Crystal, Case, Functional, Remark, Shortest Ir–Ir bond length [Å], Longest Ir–Ir bond length [Å], Interatomic distance of the Ir-F bond (substrate to adsorbate) [Å]
pristine Ir(111), "surface Ir atom (bonded to 9 Ir, and to F of the adsorbate; level with the adsorbate-free surface's top heavy atom; one of 3 alike) beside reacted SF6 (split into F3S (on Ir) and 3 × F (on Ir)), surface concentration Γ = 0.98 nm⁻²", r2SCAN+rVV10, other products may be lower, 2.67, 2.76, 1.97